Computed values

Crystal, Symmetry, System, Method, Remark, Shortest Ni–Ni distance [Å], d_min(Ni–Si) [Å], Shortest Si–Si distance [Å]
nickel disilicide, "Fm-3m, no. 225", "silicon atoms randomly occupying nickel lattice sites, c = 5.8/100 per lattice site, or 17% relative to Ni sites only", PBEsol, "a cell changed shape, which a film might not allow", 3.69, 2.28, 2.39